Calculated properties

Compound; Symmetry; Method; Result
ScZr5In3; P63/mcm; r2SCAN; "modulus of the indium nuclear quadrupole coupling e²Qq/h 38.2 MHz; position of the highest-frequency peak in the indium NQR spectrum 6.32 MHz"
HgCd₂SeS₂; Cmc2₁, no. 36; r2SCAN+rVV10; "modulus of the sulfur nuclear quadrupole coupling e²Qq/h 4.17 MHz; position of the highest-frequency peak in the sulfur NQR spectrum 2.10 MHz"